Simulation summary

triclinic Sc$_{6}$P$_{3}$As$_{2}$Sb in P$\bar{1}$, #2, Hf$_\text{Sc}$ center (next to 2 As, 3 P and 1 Sb), sublattice concentration 1/18 / r²SCAN / mean density of states in a window of roughly ±0.4 eV centred on E$_{F}$: 0.152 states/eV per atom
BaRhCu$_{2}$, (11$\bar{2}$0) thin film, ≈8-Å-thick layer with the outermost Cu substituted by Pd, indices in the ordered crystal's lattice basis / GGA-PBEsol / E$_{vac}$ − E$_{F}$: 3.62 eV
monoclinic Sc$_{5}$NCl$_{8}$ in C2/m, #12, neutral V$_\text{Sc}$ center (12-fold site), 28-atom simulation cell, with respect to the elemental phases / r²SCAN / defect formation enthalpy ΔH$_{f}$: 1.64 eV
tetragonal Pd$_{9}$Al$_{2}$Bi in P4/mmm, #123, neutral V$_\text{Pd}$ center (site 1 of 4), cell size N$_{atoms}$ = 48 / HSE03 / mean density of states in a window of roughly ±0.4 eV centred on E$_{F}$: 0.446 states/eV per atom
hexagonal TiRuP(10$\bar{1}$0) in P$\bar{6}$2m, #189, 10.7 Å thick / GGA-PBEsol / surface energy γ: 2.65 J m-2
trigonal Ta$_{3}$NbIr$_{2}$Al$_{6}$ in P3m1, #156 / GGA-PBEsol / mean density of states in a window of roughly ±0.4 eV centred on E$_{F}$: 0.525 states/eV per atom / mixing enthalpy with respect to P63/mmc Ta$_{2}$IrAl$_{3}$ and P63/mmc Nb$_{2}$IrAl$_{3}$: 0.835 meV atom⁻¹
6H hexagonal perovskite Ba$_{3}$SrTa$_{2}$O$_{9}$, neutral V$_\text{Ba}$ center (6-fold site), cell size N$_{atoms}$ = 30 / r²SCAN / highest spin moment of any atom: 0.307 μB
Cd5ZnS4Te2 in P3m1, Br substituting for Te (site 2 of 2), 1 in 8 / GGA-PBEsol / substitution energy E$_{sub}$: -0.20 eV
SrSnS2 in Cm, (010) surface, 11.7 Å film / optB86b-vdW (remark: doubtful: it includes the strain energy of another functional's geometry) / surface energy γ: 0.41 J m-2
rhombohedral Zr$_{3}$NbTe$_{8}$ in R$\bar{3}$m, #166, nanosheet, 2L / r²SCAN (remark: doubtful) / E$_{vac}$ − E$_{F}$: 4.87 eV
trigonal Cd$_{2}$ZnS$_{2}$Te in P3m1, #156 / HSE03+SOC (remark: doubtful: the gap is so narrow that the bands may be crossed or inverted) / computed direct band gap: 0.057 eV
hexagonal MgZnSSe in P6$_{3}$mc, #186 / GGA-PBEsol / average volume per atom: 22.5 A^3/atom
MoPt2Si3 in Pmc21 / MACE-MPA-0 (machine-learned potential) / E$_{f}$: -0.60 eV/atom
monoclinic Ta$_{2}$Te$_{3}$ in C2/m, #12, nanosheet, 1L / r2SCAN+D3(BJ)-ATM / mean density of states in a window of roughly ±0.2 eV centred on E$_{F}$: 0.376 states/eV per atom
Co2PdPtNi8 in C2/m / r²SCAN / mean density of states in a window of roughly ±0.4 eV centred on E$_{F}$: 1.027 states/eV per atom / near-E$_{F}$ spin polarization: -72.83 % / Hill shear modulus: 85.34 GPa / Young's modulus (Voigt–Reuss–Hill average): 225.2 GPa / highest zone-center phonon frequency of the computed cell: 282.4 cm⁻¹ / highest spin moment of any atom: 2.064 μB
tetragonal Ti$_{3}$Cu$_{2}$Ga(110) in P4/mmm, #123, 5.9 Å thick / LDA (remark: doubtful: it includes the strain energy of another functional's geometry) / surface energy γ: 2.03 J m-2
trigonal Fe$_{2}$Si in P$\bar{3}$m1, #164, Sb$_\text{Si}$ center, doped with 16.7% antimony / r²SCAN / lattice parameter a: 4.049 Å / lattice parameter c: 4.979 Å / mean dopant–neighbour distance over the 8 closest atoms: 2.589 Å / ΔV$_{atom}$/V$_{atom}$: 11.10 %
BaSr3Zn2 in P4mm, (110) surface, 8.3 Å film / HISS / computed VBM–CBM gap: 0.00 eV
trigonal ZrSn$_{4}$S$_{2}$Se$_{8}$ in P3m1, #156, neutral V$_\text{Sn}$ center (site 3 of 4), 45-atom simulation cell, with respect to the elemental phases / r2SCAN+D3(BJ) (remark: doubtful: the cell's symmetry or starting geometry may have kept it from a lower structure) / defect formation enthalpy ΔH$_{f}$: 5.55 eV
tetragonal Sc$_{3}$Pt$_{2}$In(101) in P4/mmm, #123, 12.6 Å thick / PET-OMat-S (machine-learned potential) / surface energy γ: 1.33 J m-2
orthorhombic PdTe$_{2}$ in Pnma, #62 / SG4 / mean density of states in a window of roughly ±0.4 eV centred on E$_{F}$: 0.459 states/eV per atom
tetragonal Fe$_{5}$Sn$_{7}$ in I4mm, #107, In$_\text{Sn}$ center (site 1 of 3), sublattice concentration 1/21 / PBEsol+DMFT / largest paramagnetic-state d-shell local moment at long times: 1.697 μB / max. instantaneous d moment: 2.275 μB
tetragonal PbTiO$_{3}$, Cu$_\text{Ti}$ center, sublattice concentration 1/8 / r²SCAN / lattice parameter a: 3.822 Å / lattice parameter c: 4.514 Å / mean dopant–neighbour distance over the 5 closest atoms: 1.955 Å / ΔV$_{atom}$/V$_{atom}$: -0.427 %
HfZrZn2Ga4 in I4/mmm / WC / mean density of states in a window of roughly ±0.4 eV centred on E$_{F}$: 0.268 states/eV per atom